First-principles data

| Formula | Case | Theory | Remark | Result |
|---|---|---|---|---|
| amorphous In-Ga-O with In:Ga = 1:1 | O atom (bonded to 2 In and 1 Ga; 3.00 Å from the defect) at interstitial H (charge +1; as a hydroxyl; nearest metals In at 2.4 Å, Ga at 2.4 Å, Ga at 2.5 Å, In at 2.6 Å and In at 3.8 Å) | LAK on r²SCAN geometries | such values missed their lab check; a learned potential made the glass | quadrupole coupling C_Q of ¹⁷O 4.23 MHz |
| amorphous In-Zn-O with In:Zn = 1:2 | O atom (bonded to 4 Zn; 3.29 Å from the defect) at an O vacancy holding one H (charge -1; as H on metal; the missing O was bonded to 2 In and 2 Zn; nearest metals Zn at 1.9 Å, In at 2.1 Å, In at 2.3 Å, Zn at 2.7 Å and Zn at 3.2 Å) | r2SCAN meta-GGA | such values missed their lab check; a learned potential made the glass; it may ionize in a larger cell; metals trap two of the electrons, and in HSE06 such forms are almost never as stable as charge +1 | quadrupole coupling C_Q of ¹⁷O 1.83 MHz; field-gradient asymmetry η 0.22 |
| amorphous indium gallium zinc oxide with an atomic ratio of In:Ga:Zn = 3:1:1 | O atom (bonded to 2 In and 1 Ga at 1.83 to 2.26 Å), defect-free, quenched sample 6 | r2SCAN meta-GGA | such values missed their lab check; a learned potential made the glass; the sign means little, as η is near 1 | quadrupole coupling C_Q of ¹⁷O 4.58 MHz; field-gradient asymmetry η 0.91 |
| non-crystalline InGaZnO4 formed by cooling at 3 kelvin per picosecond | O atom (bonded to 3 In and 1 Ga at 1.96 to 2.26 Å), defect-free, quenched sample 6 | HSE06 on r²SCAN geometries | such values missed their lab check; a learned potential made the glass | quadrupole coupling C_Q of ¹⁷O 3.60 MHz |